Computed values

Within r²SCAN, ordered Zn₀.₂₅Cd₀.₇₅Te [P-43m] is found to have a unit cell dimension a of 6.450 Å, a volumetric mass density of 5.650 g cm⁻³ and a nearest-neighbor distance averaged over all atoms of 2.734 Å.
HfVPtSe₆ [P3m1] was studied in PBE+D3(BJ), where its formation energy equals -0.75 eV/atom.
Within GGA-PBEsol, ordered Rb₀.₅K₀.₅AlF₄ [Cmmm] is found to have a softest optical mode frequency at q = 0 (negative if unstable) of -34.01 1/cm, an average electronic part of the relative permittivity of 2.065 and a n∞ (orientational average) of 1.437.
Within GGA-PBE, a two-dimensional structure of Sb₂Te₃ (diantimony tritelluride) is found to have an E_vac − E_VBM of 4.92 eV.
Within PW91, Ba₂MnMoO₆ [P4/mmm] is found to have a net magnetic moment μ of 0.31 μB/atom.
Within GGA-PBEsol, Cd2HgTe3 [I-4m2] (remark: without LO-TO splitting) is found to have a maximum zone-center phonon frequency (no LO-TO splitting) of 148 1/cm.
double perovskite Cs2AgAsCl6 [Fm-3m] (+2.4% uniaxial strain along [001]) was studied in PET-MAD-S 1.6 (machine-learned potential), where its strain energy equals 1.662 meV per atom and its uniaxial stress (tension positive) equals 0.763 GPa.
Within PBE0@PBE, In₂GaAl₃As₆ [Cm] is found to have a calculated minimum vertical band gap of 1.778 eV.
Within PBE+D3(BJ), NbPt₂S₂Te₄ [P3m1] (+1% biaxial strain in the (0001) plane) is found to have a (0001) out-of-plane strain of -1.348 %.
CuGa₂Al₃O₈ [P1] was studied in GGA-PBE, where its calculated minimum vertical band gap equals 0.628 eV.
Within LDA, ZrTiGe2 [P-6m2] (started as P3m1) is found to have an average volume per atom of 17.9 Å^3/atom.
Within LDA, Hf₃Mo₃CN₅ [P2/m] is found to have an electronic density of states near the Fermi level (within about 0.4 eV) of 0.396 states/eV per atom.
Within GGA-PBE, MgCdS2 [R-3m] (-2.4% uniaxial strain along [11-20]) is found to have a directionally averaged hole effective mass (harmonic mean) of 0.732 m0, a strain energy of 4.008 meV per atom and a uniaxial stress (tension positive) of -2.679 GPa.
Within HSE06@PBE, a two-dimensional structure of SnPbSSe (+1.5% biaxial strain in its plane) is found to have a calculated VBM–CBM gap of 1.79 eV.
Within PET-OMAD-S (machine-learned potential), ordered CdSe₀.₂₅Te₀.₇₅ [P3m1] (+2% biaxial strain in the (0001) plane) is found to have an average volume per atom of 33.4 Å^3/atom.
ordered PdGe₀.₄Si₀.₆ [C2/m] (at 2 GPa) was studied in LDA (remark: doubtful: the average over energy may be far from the value at the Fermi level itself, and can even change the other way), where its electronic density of states near the Fermi level (within about 0.2 eV) equals 0.326 states/eV per atom.